Computed values

[ωB97M-V with measured sublimation enthalpies] reaction 1/2 [Cu(Me-amd)]2(g) + HCOOH(g) → Cu(s) + HMe-amd(g) + CO2(g) + 1/2 H2(g), HMe-amd: N,N'-dimethylacetamidine, Me-amd: N,N'-dimethylacetamidinate (remark: this method missed its lab check): enthalpy change of the reaction at 298 K = -0.73 eV
[HSE06 ΔSCF on r²SCAN+rVV10 geometries] adsorbate-free Si(100) with buckled Si-Si dimers in a p(2×2) arrangement, Mo atom (in ClMoO2; bonded to 2 O and Cl, and to Si of the surface) of reacted MoO2Cl2 (split into ClMoO2 (on Si) and Cl (on Si)), adsorbed at a surface density of 0.85 × 10¹⁴ per cm² (remark: its lab check passed, but had no case like this; its calibration, in a metal, may not carry over; other products may be lower; less sure, as electrons probably drifted into a level that the hole pulls down; about the mean of a spin-split line; less sure for a transition metal in a compound): binding energy Eb of the molybdenum 3d5/2 level with respect to the vacuum level of the surface without adsorbates (calibrated to one measured line) = 234.99 eV
[r²SCAN on r²SCAN+rVV10 geometries] clean (001)-oriented monoclinic HfO2 surface, N atom (bonded to 3 H, and to Hf of the surface; donating an H bond to O) of intact adsorbed NH3, adsorbed at a surface density of 0.95 × 10¹⁴ per cm² (remark: the surface is metastable, as it has a lower form): ground-state QTAIM charge of N = -1.34 e, final-state Bader charge of N, including the core-hole charge = -1.41 e, core-hole-induced increase in the adsorbate's Bader electron count (overestimates CT) = 0.20
[r²SCAN+rVV10] adsorbate-free Pt (111) facet, surface Pt atom (bonded to 9 Pt, and to C of the adsorbate; 0.2 Å above the adsorbate-free surface's top heavy atom; one of 2 alike) beside reacted GaEt3 (split into C2H5Ga (on Pt) and 2 × C2H5 (on Pt)), adsorbed at a surface density of 0.94 × 10¹⁴ per cm² (remark: other products may be lower): min. Pt-Pt bond distance = 2.76 angstrom, maximum bond distance r_max(Pt–Pt) = 2.95 angstrom, Pt–C bond length to the adsorbate = 2.07 angstrom
[PBEsol on HSE06 geometries] α-gallium nitride, complex of a substitutional Fe impurity at the Ga site and a substitutional Sn impurity at the Ga site, charge 0, spin 2, about Cs symmetry, nucleus: Ga with 4 N at 1.91 to 1.98 Å, 3.27 Å from the atom with the most spin, mean of 2 alike: ⁶⁹Ga nuclear quadrupole coupling eQV_zz/h = 16.8 MHz, ∫(ρ↑ − ρ↓) dV over the atom's Voronoi cell = 0.008 electrons
[ωB97M-V/C-PCM//B3LYP-D4] the aqueous cleavage of the Sc-O bond of ScF2(H2O)-OSc(OH)2(H2O) (a cluster model of Sc2O3) by H2O2 (keeping its O-O bond), 3 further explicit waters, etchant at 1 mol/L, a path on which the metal first binds the new group (remark: this method missed its lab check; in ωB97M-V/SMD it lies below a neighboring minimum, so is no barrier from that side; includes the metal's uptake of water; the metal may hold too few waters; forms with a further bridge, which can be much lower, were left out): ΔG of TS2 vs. separated reactants (H transfer, 25 °C) = -120.7 kJ mol⁻¹, ΔG(TS3, H transfer) vs. separated reactants at 25 °C = -125.6 kJ mol⁻¹
[PW6B95-D3(BJ)//ωB97X-D3(BJ)] ZrF4···H2O2 precursor complex on the gas-phase protolysis pathway to Zr(OOH)F3 + HF, spin multiplicity 1 (remark: not checked against measurements): relative enthalpy at 298 K (vs. separated reactants) = -62.7 kJ mol⁻¹
[rev-vdW-DF2] decomposition of Si2H6* to SiH3SiH2* + H* over silicon-terminated TaSi2(10-12) with preadsorbed iodine (6.5 atoms/nm²), supercell area of 1.53 nm² (remark: the surface itself rearranges; the layer rearranges into a higher form than its reference, and a lower one may exist; the search may have missed a lower arrangement of the layer): r(Si···H) of the scissile bond in the transition structure = 1.94 angstrom, ν‡ (magnitude of the imaginary frequency, fixed slab) = 177 cm-1, net Bader charge of the adsorbate at the transition state = -0.56 e, ΔE_ZPE‡ for the forward reaction = -0.06 eV
[PBEsol on r²SCAN+rVV10 geometries] ferroelectric Pca2_1 HfO2(001) film sandwiched between Ru(0001) electrodes under short-circuit conditions, abrupt-interface single-domain slab with 8 cation planes, film lattice imposed in plane on hcp Ru, zero of polarization at cubic fluorite (remark: the same calculation in r2SCAN+rVV10 missed its lab check; the electrode is strained by up to 6.4%; includes any change in the interface's bonding): change in electron barrier height on polarisation reversal (pointing away from the electrode minus towards it) = -0.46 eV
[DFT-r2SCAN] aluminum-doped Zn2SnO4 (P4122) (Al on 3.12% of Zn sites, 7.7 × 10²⁰ Al atoms per cm³), periodic array of neutral dopants, site beside 6 O, at the undoped r2SCAN lattice (remark: not checked against measurements): mean Δa/a0 (free cell) = -0.004 %, stress-free strain along c = 0.063 %, relative linear expansion perpendicular to c expected on cell optimization = -0.037 %, ratio of linear lattice strain to dopant concentration, ε/N = -0.05 Å3, computed Eg(strained) − Eg(unstrained) for the dopant-induced lattice strain alone = -0.002 eV
[DFT-HSE06] V_O–S complex near the a-Al2O3/β-Ga2O3(-201) interface, 1.1 Å into β-Ga2O3 from interface 1 (remark: one site in one model): net spin moment of the cell at charge +1 = 1 μ_B, shortest bond distance from the S atom, to a neighbouring Ga, charge state +1 = 2.218 angstrom, IAO charge on the sulfur atom (q = +1) = 0.13 e, max. Hirshfeld spin per atom (S, q = +1) = 0.63 μ_B
[LAK ΔSCF on r²SCAN geometries] amorphous In-Ga-Zn oxide (In:Ga:Zn = 4:1:1), hydroxyl's O at an O vacancy holding two H (charge +2) (remark: a learned potential made the glass; without the cell's charged background, about 0.2 eV higher per unit of positive charge; some sites aren't minima in HSE06; some sites include a lasting rearrangement of the glass): avg. ΔBE(O 1s) (7 sites, vs. mean O BE of the defect-free film) = 1.77 eV, O 1s binding energy minus its mean over O atoms in the defect-free film, lowest of 7 sites = 1.38 eV, O 1s core-level binding energy shift relative to the O average in the defect-free film (maximum over 7 sites) = 2.18 eV
[one-shot HSE06 on r²SCAN+rVV10 orbitals and geometries] free-standing α-Al2O3(11-20) slab (corundum, R-3c) with 6 cation layers, hkl in the 4.8 × 4.8 × 13.0 Å cell setting, O → 2 Cl substitution at a coverage of 1 per 36 Å² on each surface (remark: not checked against measurements; the k-mesh can miss a band edge): mean electron affinity χ of the two faces, referenced to the bulk conduction band minimum = 1.02 eV
[optB88-vdW//rev-vdW-DF2] reaction Si2Cl6* → 2 SiCl3* on Si-terminated C54-TiSi2(111) precovered with 8.8 Si per nm², supercell area of 1.36 nm² (remark: the same calculation in rev-vdW-DF2 missed its lab check on clean surfaces' barriers; DFT didn't follow the whole path; the clean surface's value is doubtful): ΔEa,app (covered − clean), with gas-phase reference states = 0.13 eV
[r²SCAN-D4/SMD//B3LYP-D4] the aqueous cleavage of the Si-Si bond of Si(OH)3-Si(SiH3)2GeH3 (a cluster model of SiGe) by HF, 3 further explicit waters, etchant at 1 mol/L, associative path (remark: this method missed its lab check): free energy of activation ΔG_act (25 °C, max. rise from reactants or any prior minimum) = 45.5 kJ mol⁻¹, common logarithm of the transition-state theory (TST) rate per bond per second in 1 molar etchant at 25 °C = 4.8
[DFT-r2SCAN] β-silicon nitride (space group P63/m), complex of a substitutional C impurity at the N site and a substitutional C impurity at the Si site, charge-state-specific ground-state geometry (remark: the supercell may bias an open shell's anisotropy; not checked against measurements): slope of the defect formation energy versus biaxial strain in the (001) plane (tensile positive) for charge state 0 = 107 meV/%, dE_f/dε for uniaxial stress ∥ [100] (ε > 0 in tension, q = 0, min. over orientations) = 10 meV/%, strain derivative of the defect formation energy for uniaxial stress along [100] (tensile strain positive), charge state 0, maximum over defect orientations = 50 meV/%